Q: What does r2SCAN+U give for CoO$_{4}$SrY [I4mm]?
A: The largest shear thickness coupling k2 is 1.6 %, the largest clamped film e31f is 0.82 C/m² and the largest harvesting figure is 3.4 GPa.